Formula; Theory; Result
film of hexagonal GaN(11-20) on tetragonal Ba3SiO5(110); r²SCAN+rVV10; "work of separation 1.73 J m⁻²; smallest cross-interface atomic separation 1.90 Å; interface dipole potential 2.64 eV"
film of cubic Pt(100) on trigonal Zr5Te6(10-11); r²SCAN+rVV10; "work of separation 3.11 J m⁻²; smallest cross-interface atomic separation 2.52 Å; contact potential difference Φ(Pt) − Φ(Zr5Te6) 1.73 eV"